At the r²SCAN level, La₂Cu₂In (#127) shows a resistivity at 300 K with current parallel to a of 86 μΩ-cm and a ρ_c(300 K) of 65 μΩ-cm.

According to r2SCAN + SOC, free holes in YCrO₄F (#12) (remark: The holes are so heavy that they may hop rather than move in bands, which the calculation assumes) has a peak relaxation-time-normalized power factor at 300 K of 11 ×10¹⁰ W/(m K² s), a peak relaxation-time-normalized power factor at 600 K of 12 ×10¹⁰ W/(m K² s) and a peak relaxation-time-normalized power factor at 900 K of 12 ×10¹⁰ W/(m K² s).

According to r2SCAN+U, NdTiO₃ (#62) (at 600 K) has a median free path ℓ of the phonons that carry heat of 18 nm, a median group velocity of heat-carrying phonons of 2.9 km/s and a median τ of heat-carrying phonons of 5.4 ps.

At the r²SCAN level, lanthanum hafnium oxynitride (#24) (remark: signs depend on the cell's orientation) shows an ionic part of the EO coefficient r52 of 4.25 pm/V, an ionic part of the EO coefficient r63 of 3.44 pm/V and an ionic part of the EO coefficient r41 of 1.11 pm/V.

At the r2SCAN+rVV10 level, niobium(V) oxybromide (#113) (at 300 K) shows a phonon thermal conductivity (κ_ph) of 2.1 W/m-K, an isotopically pure lattice thermal conductivity of 2.2 W/m-K, a lattice thermal conductivity at a crystallite size of 100 nm of 1.9 W/m-K, a lattice thermal diffusivity (D_lat) of 1.5 mm²/s, a ρc_v of 1.44 MJ/(m³ K) and a heat-capacity-weighted anharmonic linewidth-to-frequency ratio in percent of 2.4.

According to r²SCAN, TlEuMo₂O₈ (#126) has an rms thermal displacement of Tl atoms parallel to c at 298 K of 0.170 Å, a root-mean-square displacement of thallium perpendicular to the c axis at 298 K of 0.176 Å, an rms thermal displacement of Eu atoms parallel to c at 298 K of 0.078 Å, a root-mean-square displacement of europium perpendicular to the c axis at 298 K of 0.081 Å, an rms thermal displacement of Mo atoms parallel to c at 298 K of 0.077 Å and a root-mean-square displacement of molybdenum perpendicular to the c axis at 298 K of 0.089 Å.

At the r2SCAN+rVV10 level, Ba₆TeSe₄ (#63) (at 300 K) (remark: metallic, and in good metals electrons carry most of the heat; the lattice part leaves out scattering by electrons, so may be too high) shows a grain-interior phonon thermal conductivity parallel to a at 100 nm grain size of 2.0 W/m-K, a b-axis κ_ph within one 100 nm crystallite of 1.0 W/m-K and a κ_L ∥ c (within one 100 nm grain) of 0.69 W/m-K.

According to r2SCAN+rVV10, InSbSe4 (P2/m) (at 300 K) has a 50% thermal conductivity accumulation frequency at 100 nm grain size of 57 cm-1 and a 90% thermal conductivity accumulation frequency at 100 nm grain size of 111 cm-1.